Computed values

When a (10-10) slab of NiAs-type titanium monosulfide (slab thickness = 5.6 Å) is calculated with GGA-PBE, the mean distance to the nearest neighbour is 2.425 Å, the distance between the film's outermost nuclei is 4.728 Å and the shortest distance between two atoms is 2.408 Å.